DFT results

SG4 gives the (10-10) surface of Rb2NaRhCl6 in P-3m1 (12.0 Å film) a γ<sub>surf</sub> of 0.08 J/m^2.
MS1 gives the (010) surface of Ag2TeS2Se in Cmc21 (4.2 Å film) (remark: doubtful: it includes the strain energy of another functional's geometry) a γ<sub>surf</sub> of 0.06 J/m^2.
DFT-r2SCAN gives the (010) surface plane of Fe<sub>2</sub>Rh<sub>2</sub>Pt<sub>5</sub> in #69 (11.4 Å film) a γ<sub>surf</sub> of 1.97 J/m^2.
PET-OMat-S (machine-learned potential) predicts that the (11-20) surface plane of SmCuSi in #194 (4.1 Å film) has a γ<sub>surf</sub> of 1.37 J/m^2.